GGA-PBEsol run on Mo5Nb (Cmmm), (010)-oriented surface, 6.7 Å film (remark: doubtful: it includes the strain energy of another functional's geometry) finished: surface energy = 3.20 J/m2